HfZrO4 [Cmmm], interstitial Ti, in the growth that favours it most, with chemical potentials relative to the elements of -0.28 eV for Ti by r²SCAN with HSE06 band edges (remark: a lower state may be missing; the host itself is unstable; the chemical potentials are unsure; not checked against measurements) => formation energy with Fermi level at valence band top (charge +3) -9.95 eV, formation energy with Fermi level at valence band top (charge +2) -6.38 eV, formation energy with Fermi level at valence band top (charge +1) -2.17 eV, formation energy with Fermi level at valence band top (charge 0) 2.53 eV, formation energy with Fermi level at valence band top (charge -1) 7.24 eV, formation energy with Fermi level at valence band top (charge -2) 12.18 eV